Simulation summary

Q: What does DD-r2SCAN give for the Bi_Ge-S_Ge associate in diamond-cubic germanium (total magnetization (μB): 0 for q = +1, 1 for q = 0) (remark: it has rearranged away from the named sites; one charge is never the lowest (negative U); the carrier changes its orbital on the way; from an extrapolated curve; such barriers missed their lab check, and real ones can be far lower)?
A: The classical capture barrier from the configuration-coordinate curves (electron capture at charge +1) is 0.01 eV, the Marcus capture barrier (electron capture at charge +1) is 0.02 eV, the classical capture barrier from the configuration-coordinate curves (hole capture at charge 0) is 0.07 eV and the Marcus capture barrier (hole capture at charge 0) is 0.16 eV.

Task: estimate the HISS result for the N_i-O_i associate in diamond cubic elemental silicon (total magnetization (μB): 0 for q = +1, 1 for q = 0) (remark: one charge is never the lowest (negative U); one vibration describes it poorly; from an extrapolated curve; such barriers missed their lab check, and real ones can be far lower).
Answer: classical capture barrier from the configuration-coordinate curves (electron capture at charge +1) 0.21 eV and Marcus capture barrier (electron capture at charge +1) 0.12 eV

Q: What does r²SCAN give for the Zn_Ga-H_i associate in monoclinic gallium sesquioxide (on Ga bonded to 4 O at 1.84 Å on average, magnetization 1 μB per cell at charge +1 and 0 μB per cell at charge 0) (remark: the host also self-traps holes; from an extrapolated curve; such barriers missed their lab check, and real ones can be far lower)?
A: The classical capture barrier from the configuration-coordinate curves (hole capture at charge 0) is 0.16 eV and the Marcus capture barrier (hole capture at charge 0) is 0.18 eV.

Task: estimate the HISS result for Bi_Hf in hafnon (hafnium(IV) silicate) (total magnetization (μB): 0 for q = +1, 1 for q = 0) (remark: such barriers missed their lab check, and real ones can be far lower).
Answer: classical capture barrier from the configuration-coordinate curves (hole capture at charge 0) 0.47 eV and Marcus capture barrier (hole capture at charge 0) 0.33 eV

Q: What does HISS give for P on O's site in wurtzite ZnO (P63mc) (net spin 0 μB at charge +3 and 1 μB at charge +2, in a metastable form at charge +3) (remark: the same atoms are lower as another defect; a lower electronic state was found; it has rearranged away from the named sites; one charge is never the lowest (negative U); one vibration describes it poorly; such barriers missed their lab check, and real ones can be far lower)?
A: The classical capture barrier from the configuration-coordinate curves (hole capture at charge +2) is 0.08 eV.

Q: What does HISS give for H_i in zinc-blende ZnS (F-43m, cubic) (total magnetization (μB): 0 for q = +1, 1 for q = 0) (remark: a lower electronic state was found; one charge is never the lowest (negative U); one vibration describes it poorly; from an extrapolated curve; such barriers missed their lab check, and real ones can be far lower)?
A: The classical capture barrier from the configuration-coordinate curves (electron capture at charge +1) is 0.15 eV.

Task: estimate the r²SCAN result for N_O in cubic diindium trioxide (total magnetization (μB): 0 for q = +5, 1 for q = +4) (remark: it has rearranged away from the named sites; an unsure charge correction; one charge would lose its carrier to a band; the same atoms are lower as another defect; the host also self-traps holes; such barriers missed their lab check, and real ones can be far lower).
Answer: classical capture barrier from the configuration-coordinate curves (hole capture at charge +4) 0.70 eV

Q: What does r²SCAN give for the C_O-Cu_i associate in α-quartz silicon(IV) oxide (P3221, trigonal) (total spin moment of 1 μB in the -2 charge state and 0 μB in the -3 charge state, with a metastable structure in the -3 charge state) (remark: one charge is never the lowest (negative U); an unsure charge correction; such barriers missed their lab check, and real ones can be far lower)?
A: The classical capture barrier from the configuration-coordinate curves (electron capture at charge -2) is 0.26 eV and the Marcus capture barrier (electron capture at charge -2) is 0.23 eV.